- initially bare Cu(110), after adsorbing 22.3 H per nm², 0.72 nm² cell: r2SCAN+rVV10 (remark: from a provisional projection) mean ICOHP for H-Cu pairs where the added H binds to 4 Cu -1.15 eV, avg. H-Cu bond order from ICOBI, added H on 4 Cu 0.14